Calculations on MgScCrS4 (Imma) with r2SCAN yield a n(Sc 3d) per atom summed over filled states of 1.6, a n(Cr 3d) per atom summed over filled states of 4.6, an occupied Cr 3d band center relative to the valence band maximum of -1.84 eV, a n(S 3p) per atom summed over filled states of 4.9 and an occupied S 3p band center relative to the valence band maximum of -2.30 eV.